DFT results

Q: What does r2SCAN+rVV10 give for AgCrO3F (C2/m, no. 12) (remark: doubtful)?
A: The electron effective mass is 2.64 m0.

Q: What does r²SCAN give for Cs2SnBrCl3I2 (Fmm2, no. 42)?
A: The heat of formation is -1.55 eV per atom.

Task: estimate the HSE06 result for a titanium-for-germanium substitution in stannite Cu2ZnGeS4 (I-42m, no. 121) (1 of 4 replaced).
Answer: unit cell dimension a 5.327 Å, unit-cell edge length c 10.71 Å, average distance from the dopant site to its 4 nearest neighbors 2.276 Å and relative variation of the volume per atom 0.456 %

Task: estimate the HSE06 result for an iron-for-zinc substitution (site 1 of 3) in Hg2Zn3Se3Te2 (Cm, no. 8) (1 of 9 replaced).
Answer: theoretical max. energy gap near EF 0.785 eV, theoretical energy gap between occupied and unoccupied states 0.785 eV, net magnetic moment of the simulation cell (spin only) 4 μB and maximum spin magnetic moment on a single atom 3.538 μB